DFT results

Y7Pd2S2 [Imm2], (010) surface, 7.4 Å film by HSE → DOS within ~0.2 eV of E$_{F}$ 0.943 states/eV per atom
Ag$_{2}$SnSbTe$_{4}$ [P2/m], Sb-site Bi, 1 in 4 by SevenNet-0 (machine-learned potential) → substitutional energy -0.3 eV
Hg$_{3}$SeTe$_{2}$ [P3m1] by r²SCAN → lattice parameter a 4.561 Å, lattice parameter c 22.32 Å
Pt$_{3}$Cu$_{4}$ [R3m], (11$\bar{2}$0) surface, 6.7 Å film by HSE (remark: doubtful: it includes the strain energy of another functional's geometry) → surface energy per unit area 1.9 J/m2